At the DFT-r2SCAN level, GaAs3O9 in Cc shows a largest Pockels coefficient of 1.22 pm/V, a largest n3r of 6.79 pm/V and a largest n3r over the permittivity along the field of 0.97 pm/V. According to DFT-r2SCAN, MgZnCo4S8 in F-43m has a largest Pockels coefficient of 0.79 pm/V, a largest n3r of 30.1 pm/V, a largest n3r over the permittivity along the field of 2.42 pm/V and a refractive index of 3.368. According to DFT-r2SCAN, Zn₂VIO₇ in Pc, No. 7 has a largest Pockels coefficient of 5.71 pm/V, a largest n3r of 47.4 pm/V and a largest n3r over the permittivity along the field of 3.21 pm/V. At the DFT-r2SCAN level, LiInRh₄O₈ in F4̄3m, No. 216 shows a largest Pockels coefficient of 1.69 pm/V, a largest n3r of 33.1 pm/V, a largest n3r over the permittivity along the field of 3.03 pm/V and a refractive index of 2.694. According to r2SCAN and r2SCAN+rVV10, ZnInGaSe3S in P1 has a largest Pockels coefficient of 4.14 pm/V, a largest n3r of 67.0 pm/V and a largest n3r over the permittivity along the field of 7.01 pm/V. At the r2SCAN and r2SCAN+rVV10 level, Ag₂MgTiSe₄ in I4̄, No. 82 shows a largest Pockels coefficient of 8.06 pm/V, a largest n3r of 162 pm/V and a largest n3r over the permittivity along the field of 15.2 pm/V. At the r2SCAN and r2SCAN+rVV10 level, Ag₃NbTe₂S₂ in Cmm2, No. 35 shows a largest Pockels coefficient of 1.68 pm/V, a largest n3r of 25.3 pm/V and a largest n3r over the permittivity along the field of 3.68 pm/V. According to DFT-r2SCAN, Ba₂MoO₅ in P1, No. 1 has a largest Pockels coefficient of 0.97 pm/V, a largest n3r of 5.68 pm/V and a largest n3r over the permittivity along the field of 0.55 pm/V. At the DFT-r2SCAN level, CaTiSi2O7 in C2 shows a largest Pockels coefficient of 8.24 pm/V, a largest n3r of 56.0 pm/V and a largest n3r over the permittivity along the field of 3.15 pm/V. At the r2SCAN and r2SCAN+rVV10 level, SrCaMgSbAs in Cmc2₁, No. 36 shows a largest Pockels coefficient of 2.06 pm/V, a largest n3r of 48.6 pm/V and a largest n3r over the permittivity along the field of 3.08 pm/V. According to DFT-r2SCAN, Lu₂MoO₆ in I4̄2m, No. 121 has a largest Pockels coefficient of 0.63 pm/V, a largest n3r of 5.12 pm/V and a largest n3r over the permittivity along the field of 0.57 pm/V. According to r2SCAN and r2SCAN+rVV10, ZnGaAlTeSe3 in P1 has a largest Pockels coefficient of 4.40 pm/V, a largest n3r of 76.8 pm/V and a largest n3r over the permittivity along the field of 7.98 pm/V. At the r2SCAN and r2SCAN+rVV10 level, BaCaMgAs₂ in Cmc2₁, No. 36 shows a largest Pockels coefficient of 3.65 pm/V, a largest n3r of 82.4 pm/V and a largest n3r over the permittivity along the field of 4.65 pm/V. At the r2SCAN and r2SCAN+rVV10 level, AgAlSiSe4 in I-4 shows a largest Pockels coefficient of 3.22 pm/V, a largest n3r of 51.4 pm/V and a largest n3r over the permittivity along the field of 6.02 pm/V. At the DFT-r2SCAN level, Ca4DyO(BO3)3 in Cm shows a largest Pockels coefficient of 2.17 pm/V, a largest n3r of 11.6 pm/V and a largest n3r over the permittivity along the field of 1.10 pm/V. At the DFT-r2SCAN level, RhPSe in P213 shows a largest Pockels coefficient of 0.13 pm/V, a largest n3r of 9.29 pm/V, a largest n3r over the permittivity along the field of 0.45 pm/V and a refractive index of 4.166.